Calculated properties

compound	space group	system	theory	remark	result
amorphous In-Ga-Zn oxide (In:Ga:Zn = 1:2:1)	-	Zn atom (bonded to 4 O and 1 H; to 4 O without the defect; 1.94 Å from the defect) at an O vacancy with one H 3.9 Å away (charge -1; as H on metal; the missing O was bonded to 1 In and 2 Ga; the metals nearest to the vacant site are In at 1.4 Å, Ga at 1.7 Å, Zn at 2.2 Å, Ga at 2.8 Å and Zn at 3.6 Å)	LAK on r2SCAN geometries	such values missed their lab check; a learned potential made the glass; metals trap two of the electrons, and in HSE06 such forms are almost never as stable as charge +1	quadrupole coupling C_Q of ⁶⁷Zn -5.7 MHz
a 6-atom Nb cluster on θ-TaN(0001), with a full layer of NH in the places of the next N	-	lowest form found, unreacted with the surface	r2SCAN+rVV10	this method missed its lab check; a larger cell may hold a lower, longer shape; rests on an intact structure that is metastable against reacting with the surface; the program warned about an electronic state; the slab's magnetism may be an artefact; a cluster came too near its periodic image; an idealized termination	binding energy per atom against isolated adatoms (positive if bound) -0.27 eV; energy per atom relative to the bulk metal 1.91 eV; binding energy per atom against free atoms (positive if bound) 4.85 eV; energy to split into adsorbed clusters of 4 and 2 atoms -0.18 eV; energy to split into adsorbed clusters of 3 and 3 atoms 1.48 eV
amorphous 1:1:2 indium-gallium-zinc oxide	-	Ga atom (bonded to 4 O; 3.80 Å from the defect) at an O vacancy with one H 3.4 Å away (charge -1; as H on metal; the missing O was bonded to 1 Ga and 3 Zn; the metals nearest to the vacant site are Zn at 1.5 Å, Ga at 1.6 Å, Zn at 2.8 Å, Zn at 3.3 Å and Zn at 3.4 Å)	r²SCAN	not checked against measurements; a learned potential made the glass; metals trap two of the electrons, and in HSE06 such forms are almost never as stable as charge +1; without the cell's charged background, about 0.2 eV higher per unit of positive charge; with the core hole its sign may differ	initial-state Ga 1s binding-energy shift (relative to its element's mean in the defect-free film) 0.09 eV; initial-state Ga 1s binding-energy shift (relative to the same atom without the defect) 0.12 eV
beta-Ga2O3	C2/m	Ge on Ga's site next to Ti on Ga's site, charge +1, spin 1/2, on the Ga site with 4 O at a mean 1.84 Å and the Ga site with 6 O at a mean 2.00 Å, about C1 symmetry, nucleus: Ga with 4 O at 1.83 to 1.87 Å, 3.43 Å from the atom with the most spin	HSE06	rough, as it's sensitive to the k-mesh; the isotropic part lacks core polarization	principal ⁶⁹Ga hyperfine value (smallest in size) 11.0 MHz; principal ⁶⁹Ga hyperfine value (middle in size) 11.3 MHz; principal ⁶⁹Ga hyperfine value (largest in size) 13.1 MHz
Ir in place of one Si atom 2.5 Å below the Si-terminated tetragonal WSi2(112) surface	-	-	rev-vdW-DF2	-	height of Ir above the clean surface's top atoms -2.26 Å; displacement of Ir from the lattice site 0.32 Å; distance from Ir to the nearest Si 2.48 Å; distance from Ir to the nearest W 2.52 Å; Bader charge of Ir -1.10 e; largest displacement of a host atom 0.52 Å
Al7BN8	Cm	interstitial Ag atom (Ag_i), ordered alloy	DD-RSH-CAM	a lower state may be missing; less sure for a partly filled d or f shell; a charge may not be stable; an unsure finite-size correction; this method missed its lab check	transition level above valence band (+5/+4) 0.02 eV; transition level below conduction band (+5/+4) 5.87 eV
diamond-cubic Ge	-	S-In pair (S_Ge–In_Ge), at the measured lattice, charge 0, spin 1/2, about C3v symmetry, nucleus: Ge with 4 Ge at 2.45 to 2.46 Å, 3.92 Å from the atom with the most spin, mean of 6 alike	PBEsol on HSE06 geometries	the cell is far too small for this state; sensitive to the k-mesh	net spin on the atom (in its Voronoi cell) 0.014 electrons
bare La2O3(0001) in its hexagonal polymorph	-	ordered monolayer of the alcohol C8H18O (R-OH → RO* + H*, R = octyl, H* on a surface anion), 2.99 molecules/nm², 2 per cell	rev-vdW-DF2	this kind of calculation missed its lab check; such tilts were far too large; includes a rearrangement of the surface	mean tilt of the tails from the surface normal 59 degrees
clean α-Al2O3(1-102) surface	-	etch step *AlBr + HBr(g) → *AlBr-Br + H (on 1 O), where Br is shared with Al (HBr splitting its H-Br bond; once the site has reacted with 1 HBr), cell area 1.22 nm²	r2SCAN+rVV10	-	highest occupied level of the slab (before the step, relative to vacuum) -6.98 eV; lowest unoccupied level of the slab (before the step, relative to vacuum) -2.32 eV; highest occupied level of the slab (after the step, with any gaseous product gone, relative to vacuum) -6.77 eV; lowest unoccupied level of the slab (after the step, with any gaseous product gone, relative to vacuum) -2.08 eV
pristine Rh(111)	-	ordered monolayer of the phosphonic acid C18H39O3P (R-PO(OH)2 → RPO3* + H2, R = octadecyl)	rev-vdW-DF2	not checked against measurements; a small difference, which magnifies errors	reaction energy per added molecule (on going from 3.22 to 4.02 per nm², negative if favourable) -2.6 eV; reaction energy per added molecule (on going from 4.02 to 4.60 per nm², negative if favourable) -1.8 eV
wurtzite AlN	P63mc	Ti-Li pair (Ti_Al–Li_Al), charge 0, spin 1/2, about Cs symmetry, nucleus: Al with 4 N at 1.87 to 1.91 Å, 1.89 Å from the atom with the most spin, mean of 2 alike	HSE06	the isotropic part lacks core polarization	isotropic ²⁷Al hyperfine coupling a -27.0 MHz; axial ²⁷Al hyperfine coupling b (A∥ = a + 2b) 1.00 MHz
baddeleyite (ZrO2)	-	Cl-for-O substitution (Cl_O), charge +3, on the O site with 3 Zr at 2.05 to 2.16 Å, atom: Zr with 6 O at 2.00 to 2.30 Å and 1 Cl at 2.50 Å, 2.4 Å from the defect	r²SCAN	metastable, as the same atoms form a lower defect	Bader charge of Zr (ground state) 2.59 e; change in the Bader charge of Zr (from the perfect crystal) -0.07 e